r²SCAN+rVV10 predicts that the (1 1 $\bar{2}$) surface of TlAuBr$_4$ (C2/c) (remark: may be polar) has a surface energy of 0.26 J/m2. r²SCAN predicts that Ba3V2O8 (R-3m) has a magnetic moment of 0.00 μB/atom.